Computed values

We ran optB88-vdW on BiSbSTe2 (R3m, #160) (remark: without LO-TO splitting) and found that its top zone-centre optical mode is 188 cm^-1. When Ga4Sb3As (P-43m, #215) (+2% uniaxial strain along [001], other dimensions held) is calculated with PBE+D3(BJ), the electronic DOS in a window of about ±0.2 eV centered on the Fermi energy is 0.023 states/eV per atom.